Simulation summary

As3Te4 (R-3m, No. 166) | DFT (PBEsol) | phonon-limited resistivity at 300 K along the best direction 24.68 μΩ cm | ratio of the highest to the lowest resistivity by direction 1.68 | phonon-limited resistivity at 77 K by Ziman's formula 6.09 μΩ cm | rise of the phonon-limited resistivity with temperature at 300 K 0.343 % per K | Drude lifetime of the electrons at 300 K 3.5 fs | plasma energy in PBEsol 7.00 eV
Al4Rh2O9 (C2/m) | HSE06 hybrid DFT | energy of formation -2.36 eV per atom
MoGeAs (Pnma, No. 62) | HSE06 hybrid DFT | calculated band gap 0.00 eV
Ti2NbAlC2(0001) surface (P63/mmc, No. 194) | DFT (PBEsol) | surface energy 2.13 J/m²
MgZr(BO3)2 (R-3), temperature: 300, mass of: Zr, mass: 24.3 | Boltzmann equation in r²SCAN, with Zr's mass set to 24.3 | mean lattice thermal conductivity at 300 K by the Boltzmann equation in r2SCAN, with one element's mass changed 13.98 W/(m K) | lattice thermal conductivity in its best direction at 300 K by the Boltzmann equation in r2SCAN, with one element's mass changed 15.02 W/(m K) | lattice thermal conductivity in its worst direction at 300 K by the Boltzmann equation in r2SCAN, with one element's mass changed 11.89 W/(m K) | ratio of the best direction's lattice thermal conductivity to the worst's at 300 K by the Boltzmann equation in r2SCAN, with one element's mass changed 1.26 | mean lattice thermal conductivity with one isotope of each element at 300 K by the Boltzmann equation in r2SCAN, with one element's mass changed 14.28 W/(m K) | mean width of the phonons, as a share of their frequency, at 300 K by the Boltzmann equation in r2SCAN, with one element's mass changed 1.11 %
Mg3HgAs16 (C2, No. 5) | r2SCAN meta-GGA | net moment 0.00 μB per atom
SrSb2Te6Se4 (C2221, No. 20), gap: HSE06, wavelength: 589, thickness: 50 | r2SCAN meta-GGA | calculated Kane energy of the transition across the least direct gap 0.95 eV
Cs3BaZrSbTe3 (P21/c) | r2SCAN meta-GGA | net moment 0.00 μB per atom